Li2BaSnO4 (I-42m) by r²SCAN => lowest zone-center optical phonon frequency (negative if imaginary) 131.0 cm-1, average electronic part of the relative permittivity 3.455, polarization-averaged long-wavelength refractive index 1.859, extraordinary minus ordinary refractive index 0.037